DFT results

Calculations on a surface Y atom (bonded to 5 O, and to Cl of the adsorbate; 1.5 Å below the adsorbate-free surface's top heavy atom; one of 3 alike) beside reacted SiMe3Cl (split into C3H9Si (on O) and Cl (on Y)) on Y$_{2}$O$_{3}$(111) (bixbyite, hydroxylated, bridging OH: 3.1 nm⁻²) (coverage 0.52 per nm²) with r2SCAN ΔSCF on r2SCAN+rVV10 geometries (remark: its lab check passed, but had no case like this; its calibration, in a metal, may not carry over; other products may be lower; less sure for a transition metal in a compound) yield an Y 3d5/2 core-level binding energy (CLBE, from the surface's pre-adsorption vacuum level, aligned to one measured peak) of 160.41 eV.